Simulation summary

| Crystal | System | Functional | Remark | ¹⁷O C_Q [MHz] |
|---|---|---|---|---|
| InGaZnO4 quenched into the amorphous state at 270 K ps⁻¹ | O atom (bonded to 4 In; 3.60 Å from the defect) at interstitial H (charge +1; as a hydroxyl; nearest metals Zn at 2.4 Å, In at 2.6 Å, Ga at 2.6 Å, In at 2.8 Å and In at 2.9 Å) | LAK on r2SCAN geometries | such values missed their lab check; a learned potential made the glass | -3.53 |